Formula; Method; Remark; Formation energy when neutral (W-rich, with Nb from bcc Nb and P from black P) [eV]; Formation energy when neutral (Se-rich, with Nb from bcc Nb and P from black P) [eV]
neighbouring Nb_W + P_Se defect pair in a free-standing 2H-WSe2 monolayer; hybrid DFT (HSE06); "depends on the cell's size; a lower bound, as the guest's own compounds aren't counted; not checked against measurements"; -0.23; -1.20